## Ta5Ag3 (space group C2/m), on the lattice of Mo5Ag3
DFT (r2SCAN) results
remark: doubtful: the result may have an error that comes from the set-up or the analysis
average first-shell bond length around the Ta site: 2.928 Å